Formula; Symmetry; Functional; E − E(Pbca) [meV atom⁻¹]
hafnium(IV) oxide (HfO2); Pca21; MACE-MPA-0 (machine-learned potential); 16.67